Calculated properties

BaK2SnS2Se2 [C2]; LDA (remark: doubtful: it includes the strain energy of another functional's geometry); energy of formation -1.18 eV per atom
LaYTa2O8 [C2]; LAK (remark: doubtful: it includes the strain energy of another functional's geometry); energy of formation -3.64 eV per atom
Ta2Mo [P-3m1]; SevenNet-l3i5 (machine-learned potential); energy of formation -0.15 eV per atom
HfTa3Ga4Sb4 [I4mm]; r²SCAN; energy of formation -0.21 eV per atom
MoSi3C4 [Cm]; optB88-vdW (remark: doubtful: it includes the strain energy of another functional's geometry); energy of formation 0.10 eV per atom
Cd4N2BrI [R-3m]; optB88-vdW; energy of formation 0.00 eV per atom
Ba3Sr2N2S2 [Cm]; mBEEF (remark: doubtful: it relaxed to a cell whose proportions differ from the given one's by over 8%); energy of formation -1.34 eV per atom
CdPb4SSe4 [I-4m2]; GGA-PBEsol; energy of formation -0.32 eV per atom
BaSrCoNiO6 [F-43m]; HSE (remark: doubtful); energy of formation -1.56 eV per atom
Cs2Zn2AsP [C2/m]; r²SCAN; energy of formation -0.55 eV per atom
KBrCl2 [R-3m]; HSE; energy of formation -1.04 eV per atom
Cs2LiGaF6 [Fm-3m]; r²SCAN; energy of formation -3.03 eV per atom
BiInSb2Te6 [Imm2]; rSCAN (remark: doubtful: it includes the strain energy of another functional's geometry); energy of formation -0.09 eV per atom
Al5As2Sb3 [I-4m2]; MS0; energy of formation -0.38 eV per atom
FeNi4Ge3 [P4/mmm]; PET-OMat-S (machine-learned potential); energy of formation -0.07 eV per atom
SiGe5N8 [Cc]; vdW-DF-cx (remark: doubtful: it includes the strain energy of another functional's geometry); energy of formation -0.28 eV per atom
Li2SiSe3 [Imm2]; LDA; energy of formation -0.87 eV per atom
AuSiAs [R3m]; optB88-vdW; energy of formation -0.01 eV per atom
LiZn2ScSe4 [I-42m]; GGA-PBEsol; energy of formation -1.00 eV per atom
InCu2Ga3O6 [C2/m]; GGA-PBEsol; energy of formation -1.34 eV per atom
Sc2TiZn [P4/mmm]; mBEEF; energy of formation -0.13 eV per atom
InAlPBi [P2221]; LDA; energy of formation -0.09 eV per atom
YSc3O8 [Cm]; HSE; energy of formation -3.02 eV per atom
GaAl2As2Sb [I-4m2]; r²SCAN; energy of formation -0.41 eV per atom